Computed values

| compound | symmetry | case | method | result |
|---|---|---|---|---|
| BaCaP2Zn | No. 36 | H in an interstitial position | r²SCAN+rVV10 with HSE06 band edges | E(+/−) - E_VBM 0.80 eV; E_CBM - E(+/−) 0.40 eV |
| Cu2MgSnTe4 | No. 121 | antisite Cu on the Mg sublattice | r²SCAN+rVV10 with HSE06 band edges | E(0/−) - E_VBM 0.12 eV; E_CBM - E(0/−) 0.82 eV |